formula, method, remark, result
O on N's site beside a vacancy of N in free-standing monolayer h-BN, r2SCAN+rVV10, depends on the cell's size; not checked against measurements, formation energy when neutral (from O2 gas and N2 gas) 6.50 eV
substitutional Cl on one Se site with an adjacent Se vacancy on the opposite side of free-standing monolayer 2H-WSe2, HSE06, not checked against measurements, formation energy of the neutral defect relative to gas-phase Cl2 and solid Se 3.66 eV
vacancy of Mo beside O on S's site in free-standing monolayer 2H-MoS2, r2SCAN+rVV10, not checked against measurements, "formation energy when neutral (from O2 gas, bcc Mo and α-S) 5.80 eV"
adatom of H on free-standing monolayer WS2 (2H) under 4% biaxial tension, HSE06, depends on the cell's size; the same atoms are lower as another defect; not checked against measurements, neutral defect formation energy referenced to H2 gas 1.65 eV